compound & space group & system & functional & remark & result \\
\hline
Sr3Cu2Fe2As4 & P-3m1, #164 & neutral Fe antisite on the Cu site, 33 atoms per supercell & DFT-PBEsol & - & density of states within about 0.4 eV of the Fermi energy 0.639 states/eV per atom; spin polarization ratio near the Fermi energy -47.53 %; net μ_spin per cell 16.08 μB; max. atomic spin moment ms 2.384 μB \\
Cu2HgSiS2Se2 & Fmm2, #42 & - & rMS-RPBEl & doubtful: it includes the strain energy of another functional's geometry & heat of formation -0.2 eV per atom \\
Sn5Te6 & C2/m, #12 & - & DFT-r2SCAN & - & computed VBM–CBM gap 0.0 eV \\
Sc3CoCu2(010) & Cmmm, #65 & 13.4 Å thin film & DFT-PBEsol & - & computed VBM–CBM gap 0.0 eV \\